{"formula": "LiNiPdSi", "sg": "F-43m", "xc": "r2SCAN", "theoretical density [g/cm³]": 7.13, "energy relative to competing phases [meV/atom]": 43, "E_coh [eV/atom]": 4.29, "total density of states (TDOS) at EF [per eV per atom]": 0.47}
{"formula": "YBi2O4Cl", "sg": "P4/mmm", "xc": "HSE06", "calculated direct gap Eg^dir [eV]": 2.74}